Simulation summary

(001)-oriented rock-salt SnSe surface, thickness t = 17.8 Å by DFT-PBEsol => surface energy σ 0.23 J/m2